Calculated properties

KLaSn2Se6 [P4/mmm, No. 123], constrained to the KLaSn2S6 lattice | PBEsol (remark: doubtful) | density of states N(E) averaged over approximately EF ± 0.2 eV: 0.202 states/eV per atom
Li2SbNbS6 [R3] | PBE | heat of formation: -0.64 eV atom⁻¹